Calculated properties

Q: What does VASP (PBE, half hole) give for a surface of H2P–Si–Si(O)(O)–OCH3 dimers?
A: The O 1s core-level shift is 0.38 eV, the Si 2p binding energy shift of the left atom is 0.50 eV and the right-atom Si 2p core level shift is 2.85 eV.

Q: What does Quantum ESPRESSO (PBE, equivalent core) give for a surface with HO–Si(O)–O–Si–H dimers at a strain of +0.5%?
A: The O 1s core-level shift is 0.39 eV and the right-atom Si 2p core level shift is 1.20 eV.

Q: What does VASP (PBE, initial state) give for the S-bridged Si dimer terminated by H (left) and OCH3 (right)?
A: The O 1s core-level shift is -0.14 eV and the Si 2p binding energy shift of the left atom is 0.01 eV.

Q: What does VASP (PBE, initial state) give for F–Si–NH–Si–OH dimer at ε = −1%?
A: The O 1s core-level shift is -0.61 eV and the Si 2p binding energy shift of the left atom is 1.04 eV.

Q: What does VASP (PBE, initial state) give for the F–Si(CH2)–O–Si(O)–CH3 dimer under +2% strain?
A: The O 1s core-level shift is -0.32 eV, the Si 2p binding energy shift of the left atom is 0.63 eV and the right-atom Si 2p core level shift is 0.43 eV.